Crystal, Space group, Method, Result
La3Au2In9, No. 71, r²SCAN, formation enthalpy -0.58 eV/atom
VPtGe, No. 11, r²SCAN, shear modulus μ 70.7 GPa; E 186 GPa; transverse contraction ratio 0.32; density ρ 11.9 g/cc; bulk modulus (K) 167 GPa; universal elastic anisotropy (A_U) 1.0
KSi2O3N, No. 182, r²SCAN, m*_DOS (electrons) 0.48 m_e; N_C (300 K) 8.3e+18 cm^-3; E_CB2 − E_CB1 1.65 eV; effective mass of a hole (m*_h) 2.6 m_e; hole DOS mass m_dh 7.9 m_e; VB effective density of states at 300 K 5.6e+20 cm^-3
Sr2CoRh2, Immm, r²SCAN, occupation n_3d per Co atom 7.6; mean energy of the filled cobalt 3d states measured from the Fermi level -2.58 eV; occupation n_4d per Rh atom 8.7; mean energy of the filled rhodium 4d states measured from the Fermi level -2.00 eV